First-principles data

MACE-MPA-0 (machine-learned potential) gives Ba2GeO4 (P21/m) an arithmetic mean of the Voigt and Reuss shear moduli of 15.16 GPa, a Hill Young's modulus EH of 40.64 GPa, a maximum phonon frequency at Γ (simulation cell) of 678.0 cm^-1, a Hill-averaged Poisson ratio of 0.341, a polycrystalline longitudinal elastic wave velocity vl of 3.495 km/s and a vt (polycrystal) of 1.719 km/s.
r²SCAN predicts that Al4Ga4N7P (#6) has a length of lattice vector a of 5.602 Å, a b-axis lattice constant of 3.235 Å and a c lattice constant of 10.54 Å.
GGA-PBEsol predicts that the (001) surface of YZrGe (I4/mmm) (7.9 Å film) has a γ_surf of 1.0 J/m2.
r²SCAN+SOC predicts that the (010) surface plane of Sc4BBrCl4 (#12) (7.1 Å film) (remark: doubtful: it includes the strain energy of another functional's geometry) has a γ_surf of 1.0 J/m2.